We ran DFT-PBEsol on Ta₄Cr₃RuN₄ in I4mm, No. 107 and found that its shear sound speed (polycrystalline) is 3.722 km s⁻¹ and its θD from elastic constants is 552.9 K. When SrTeF₆ in C2/m, No. 12 is calculated with SevenNet-l3i5 (machine-learned potential) (remark: doubtful), the volume is 23 Å³ per atom. We ran MACE-MPA-0 (machine-learned potential) on LaHfPd₂Ga₂ in P3̄m1, No. 164 and found that its single-crystal elastic constant C44 is 28.63 GPa, its Poisson's ratio (Voigt–Reuss–Hill average) is 0.318, its vL (polycrystal) is 3.812 km s⁻¹, its shear sound speed (polycrystalline) is 1.968 km s⁻¹ and its θD from elastic constants is 240.5 K. We ran DFT-PBEsol on ordered ZnSe₀.₈Te₀.₂ in I4̄m2, No. 119 (+1% equibiaxial strain in (100)) (remark: without LO-TO splitting) and found that its top zone-centre optical mode is 230 cm⁻¹. We ran DFT-PBEsol on Ta2W2Mo in I4mm and found that its bulk resistivity × MFP, basal plane is 7.425 10⁻¹⁶ Ω m², its bulk resistivity × MFP, c direction is 10.31 10⁻¹⁶ Ω m², its Poisson's ratio (Voigt–Reuss–Hill average) is 0.320, its vL (polycrystal) is 4.968 km s⁻¹, its shear sound speed (polycrystalline) is 2.559 km s⁻¹ and its θD from elastic constants is 336.7 K. When ordered Cs₀.₂₅K₀.₇₅H in I4/mmm, No. 139 (under an applied pressure of 4.5 GPa) is calculated with DFT-r2SCAN, the computed band gap is 2.6 eV. When Ba4CaSe5 in R-3m is calculated with DFT-PBEsol (remark: without LO-TO splitting), the top zone-centre optical mode is 213 cm⁻¹. When Ru₃Ni₃Ge₂Si in P6̄2m, No. 189 is calculated with DFT-PBEsol, the volume is 12 Å³ per atom.